When NaEuSiO₄ (space group Pnma) is calculated with r2SCAN, the density-of-states mass of conduction electrons is 12 m0, the Nc at 300 K is 1e+21 per cm³, the separation between the lowest conduction band and the next one of the same spin is 0.00 eV, the spin splitting between the conduction band edges is 3.77 eV, the hole effective mass mp* is 2.5 m0 and the density of states effective mass of holes is 1.9 m0.

We ran r²SCAN+rVV10 on Tl₃Ce₂YS₆ (space group C2/m) and found that its density-of-states mass of conduction electrons is 6.7 m0, its Nc at 300 K is 4.3e+20 per cm³, its separation between the lowest conduction band and the next one of the same spin is 0.00 eV, its spin splitting between the conduction band edges is 0.28 eV, its density of states effective mass of holes is 13 m0 and its effective density of states in the valence band at 300 K is 1.2e+21 per cm³.